Simulation summary

Formula, Space group, Method, Remark, Calculated E_gap [eV]
Rb₆OBr₄, "R3̄c, no. 167", HSE06 hybrid DFT, -, 2.9
RbTl₂MgF₅, "Immm, no. 71", HSE06 hybrid DFT, -, 4.6
MnCl3, P-1, HSE06 hybrid DFT, -, 2.2
YTa₂N₄, "Cmcm, no. 63", HSE06 hybrid DFT, -, 0.0
NdAl₃Br₁₂, "P3₁21, no. 152", HSE06 hybrid DFT, 4f levels left out, 4.6
InGeTe₃, "P3̄1m, no. 162", GW (G0W0@r²SCAN), -, 1.1
Ni₇GaP₂, "I4/mmm, no. 139", r2SCAN meta-GGA, -, 0.0
MgMnPd₂, "P4/mmm, no. 123", r2SCAN meta-GGA, -, 0.0
ZrRu₂Si₂, "I4/mmm, no. 139", HSE06 hybrid DFT, -, 0.0
Sr₄P₂O, "P2₁/m, no. 11", HSE06 hybrid DFT, -, 1.0
SrCaLa₂S₄, "P2/m, no. 10", HSE06 hybrid DFT, -, 0.0